Simulation summary

r²SCAN+rVV10 predicts that the band of the antisymmetric N-C stretch of CH3 bonded to N (mixed with the rock of CH3 bonded to N; the higher in wavenumber of 2 such; 3 modes per cell) at the reacting site after the step Hf(NMe2)4 → Hf(NMe2)3* + NMe2* on bare Ir(111) (1.0 nm² cell) (remark: the product may have lower forms) has a d_avg of the bonds involved in the stretching mode of 1.457 Å, a Cartesian force constant of the bonded pair projected onto the bond axis of 19.1 eV/Å² and a weight of the assigned motion in the band of 62 %. LDA gives Ti-substituted Pca2₁ HfO2, 12.5% of cation sites ((001) thin film, in-plane biaxial strain 0%, one Hf28Ti4O64 quasirandom supercell, homogeneous ferroelectric switching along the Pbcm path in which O²⁻ penetrates the cation planes) (remark: the same calculation in r2SCAN+rVV10 missed its lab check; real films switch at far lower fields) a forward intrinsic coercive field (maximum-slope estimate from the switching path) of 16.8 MV/cm and a backward intrinsic coercive field (maximum-slope estimate from the switching path) of 16.8 MV/cm.